rev-vdW-DF2//r2SCAN+rVV10 gives the etch reaction MgO(s) + 2 Hdmae(g) → Mg(dmae)2(g) + H2O(g) (dmae = 2-dimethylaminoethoxide) of bulk MgO [Fm-3m] (remark: only r2SCAN+rVV10 has a lab check's verdict) a ΔE_overall per atom removed of 1.55 eV.